First-principles data

compound; method; remark; vacuum-referenced O 1s XPS binding energy of the interior component at a depth of roughly 4 Å (calibrated to a single measured peak) [eV]
pristine monoclinic HfO2(-111); PBEsol ΔSCF on r²SCAN+rVV10 geometries; its lab check passed, but had no case like this; 535.65